First-principles data

Crystal  Space group  Functional  Result
ThNi2(10-11)/AlGaN2(100) [wurtzite (11-20)], fit 4  -  r²SCAN+rVV10  shortest nearest-neighbour distance across the interface 1.99 Å; interfacial dipole -1.24 eV
P63/mmc Nb2AlC(0001) on F-43m ZnS(110)  -  r²SCAN+rVV10  shortest nearest-neighbour distance across the interface 2.51 Å; interfacial dipole 0.755 eV
KAlF4(001)/ZnAl2S4(100)  -  r²SCAN+rVV10 with HSE06 band edges  valence band lineup (film measured from the substrate) -0.661 eV; conduction band lineup (film measured from the substrate) 5.63 eV
Al3 Hf1 Y1 Zr7  Cmmm  r2SCAN  formation enthalpy -0.25 eV per atom